r²SCAN+rVV10 gives the band of the O-H stretch of weakly hydrogen-bonded OH bonded to Si (2 modes per cell) at the reacting site after the step In-O-H* + HfCl4 → In-O-HfCl3* + HCl (earlier: InMe3 binds at O-H and loses Me as CH4, then H2O replaces the grafted group's Me with OH, releasing CH4 (twice)) on α-cristobalite SiO2(101) surface with 4.9 single silanol groups per nm² (1.6 nm² supercell) (remark: the product may have lower forms) a mean length of the stretching bonds of 0.964 Å, a Cartesian force constant between the bond's two atoms (along the bond) of 48.6 eV/Å² and a hydrogen-bond length from H to Cl or O of 2.51 Å.